| compound | space group | functional | remark | formation energy per atom [eV atom⁻¹] |
|---|---|---|---|---|
| BaSr<sub>2</sub>FeSn<sub>2</sub>O<sub>9</sub> | #164 | r2SCAN | - | -2.35 |
| Ba2Y2AgAuTe6 | Amm2 | rMS-RPBEl | - | -1.33 |
| TaCu<sub>2</sub>Al | #99 | HSE06 | doubtful: it includes the strain energy of another functional's geometry | -0.13 |
| Ga4TeSe2S | Pm | r2SCAN | doubtful: it includes the strain energy of another functional's geometry | -0.64 |
| Y<sub>3</sub>PtPd<sub>2</sub>In<sub>3</sub> | #189 | r2SCAN | - | -0.97 |
| NiVO4 | C2/c | r2SCAN+rVV10 | doubtful: it includes the strain energy of another functional's geometry | -1.89 |
| Ba<sub>6</sub>Zn<sub>3</sub>InGe<sub>4</sub> | #5 | PET-MAD-S 1.6 (machine-learned potential) | - | -0.60 |
| ordered Hf<sub>0.25</sub>Zr<sub>0.25</sub>Ti<sub>0.5</sub>CuSi<sub>2</sub> | #107 | PBEsol | - | -0.55 |
| Ag4Hg2SiGeS8 | Pm | WC | doubtful: it includes the strain energy of another functional's geometry | -0.28 |
| BaGaTaO<sub>5</sub> | #15 | HSE06 | - | -2.76 |
| RuPtNi2 | P4/mmm | PET-OMat-S (machine-learned potential) | - | 0.02 |
| tetragonal RbSrCl3 | P4/mbm | r2SCAN | - | -2.57 |
| Pb<sub>5</sub>Se<sub>5</sub>S | #12 | optB88-vdW | doubtful: it includes the strain energy of another functional's geometry | -0.48 |
| Ta<sub>5</sub>Mo<sub>4</sub>Co | #123 | r2SCAN | - | -0.15 |
| ScAl<sub>3</sub>Se<sub>4</sub>Te<sub>2</sub> | #5 | MACE-MPA-0 (machine-learned potential) | - | -0.82 |
| Y<sub>3</sub>PdZn<sub>2</sub> | #123 | HSE06 | doubtful: it includes the strain energy of another functional's geometry | -0.61 |